DFT results

C (Fd-3m), interstitial C next to interstitial H, charge 0, Cs symmetry, local vibrational mode: the 4th highest of 7, a bend or wag of H across its bond to C
functional: r²SCAN
fraction of the mode's kinetic energy localized on the defect's H atom: 0.88
fraction of the mode's kinetic energy on one C atom 1.44 Å from the defect C atom: 0.04
fraction of the mode's kinetic energy on one C atom 1.43 Å from the defect C atom: 0.03
vibration angle of the defect's H atom from a ⟨110⟩ direction: 5 °

2H-tungsten diselenide (P6_3/mmc, no. 194), vacancy on the tungsten sublattice neighboring hydrogen at an interstitial site, 2H polytype, at the measured lattice, charge -2, Cs but nearly C2v symmetry, local vibrational mode: the 2nd highest of 3, an asymmetric W-H-W stretch
functional: r²SCAN
fraction of the mode's kinetic energy localized on the defect's H atom: 1
polar angle θ of the displacement relative to c (defect H): 90 °